Calculated properties

## low-density non-crystalline InGaZnO4 (mass density 5.24 g/cm³), Zn atom (neighbours O at 1.98, 1.99 and 2.01 Å; H at 1.73 Å; nearest metal Ga at 3.13 Å; 1.73 Å from the defect) at interstitial H (charge -1; as H on metal; nearest metals Zn at 1.7 Å, Zn at 1.8 Å, Zn at 3.5 Å, Ga at 3.6 Å and In at 3.7 Å)
r²SCAN ΔSCF results
remark: not checked against measurements; a learned potential made the glass; usually not the lowest form at this charge; includes a lasting rearrangement of the glass; without the cell's charged background, about 0.2 eV higher per unit of positive charge
Zn 2p core-level shift (CLS) from the mean Zn binding energy in the pristine film: -0.54 eV